{"formula": "Ni2FeSbO6", "sg": "R3", "case": "(0001) surface", "xc": "r2SCAN+U", "surface energy σ [J/m²]": 1.30}
{"formula": "Ag2Ga2Te3Se", "sg": "C2", "xc": "TASK", "calculated difference between the minimum direct gap and the fundamental gap with the TASK functional [eV]": 0.00}
{"formula": "AgZnInSe3", "sg": "No. 8", "xc": "HSE06+D3", "calculated E_g^dir [eV]": 1.02, "calculated E_g^SOC [eV]": 1.00, "ρ_calc [g/cm3]": 5.76, "formation energy ΔE_cp relative to the most competing phases [meV per atom]": 17}
{"formula": "FeAl2O4 spinel", "case": "double counting: following, kelvin: 600", "xc": "r2SCAN+DMFT at 600 K", "share of the density of states projected onto magnetic ions at the poorer gap edge in dynamical mean-field theory (0 if there is no gap or a wide band sets it) [%]": 91}
{"formula": "Ti3MoRh", "sg": "I4mm", "xc": "r2SCAN", "remark": "the crystal is unstable", "energy released on H2 uptake [eV per molecule]": 1.94}
{"formula": "La4Ru", "sg": "No. 141", "xc": "r2SCAN", "ΔH_f [eV/atom]": -0.24}
{"formula": "Sc2BiAs", "sg": "P63/mmc", "xc": "r2SCAN", "bulk modulus K [GPa]": 77}
{"formula": "HfCuGa", "sg": "No. 194", "xc": "MS2", "cell volume per atom [Å^3/atom]": 15.7}
{"formula": "CuCd2GaTe4", "sg": "No. 121", "xc": "r2SCAN", "cell volume per atom [Å^3/atom]": 31.1}
{"formula": "AgZn2GaSe4", "sg": "No. 82", "xc": "r2SCAN", "ΔH_f [eV/atom]": -0.68}
{"formula": "Sc12Co6Te", "sg": "No. 204", "xc": "r2SCAN", "calculated band gap [eV]": 0.00}
{"formula": "clinohedrite (CaZnSiO4·H2O)", "xc": "HSE06", "calculated E_g^dir [eV]": 5.66}
{"formula": "NiCrTiS4", "sg": "No. 8", "xc": "r2SCAN", "cell volume per atom [Å^3/atom]": 16.3}
{"formula": "CaAl2O4", "sg": "No. 11", "xc": "G0W0@r2SCAN", "calculated E_g,dir − E_g (G0W0, no excitonic effects) [eV]": 0.00}
{"formula": "FeSbTe", "sg": "No. 14", "xc": "r2SCAN", "magnetic moment [μB per atom]": 0.00}
{"formula": "zinc-blende CdTe", "xc": "r2SCAN+rVV10", "ρ_calc [g/cm3]": 5.75, "formation energy ΔE_cp relative to the most competing phases [meV per atom]": -287, "cohesive energy (E_coh) [eV/atom]": 2.43, "observed": "density = 5.85 g/cm³ (300 K), cohesive energy = 99 kcal/mol (ZnS type, atomization enthalpy at 298 K, thermochemical cycle)"}
{"formula": "ZnIn2SnP4", "sg": "No. 82", "xc": "r2SCAN", "effective hole mass m_h* along the direction of largest mass [m0]": 0.45, "splitting between the top two valence bands at the VBM [eV]": 0.00, "closest approach in energy of the top valence band to the next lower band around the VBM [eV]": 0.00, "energy separation between the VBM and the opposite-spin valence band edge [eV]": 0.00}
{"formula": "Fe6Zn5", "sg": "No. 12", "xc": "r2SCAN", "magnetic moment [μB per atom]": 1.38}
{"formula": "ordered In0.5Ga0.5As0.5P0.5", "sg": "No. 160", "xc": "r2SCAN+rVV10", "cell volume per atom [Å^3/atom]": 24.0}
{"formula": "LaHf3N4", "sg": "No. 166", "case": "(0001) slab", "xc": "r2SCAN", "workfunction [eV]": 3.11}
{"formula": "ilmenite-type LiAsO3", "sg": "No. 148", "xc": "diffusion Monte Carlo on cohesion (with LDA's fixed nodes)", "diffusion Monte Carlo cohesive energy [eV/atom]": 4.38}
{"formula": "Sr2Mg3H10", "sg": "No. 12", "case": "(100) slab", "xc": "r2SCAN", "surface energy σ [J/m²]": 0.59}
{"formula": "CsRbSe3", "sg": "No. 36", "xc": "AFQMC on cohesion (against r2SCAN+rVV10)", "AFQMC correction to the cohesive energy [eV/atom]": -0.08}
{"formula": "Bi3FeO6", "sg": "No. 36", "xc": "r2SCAN+U", "ΔH_f [eV/atom]": -1.39}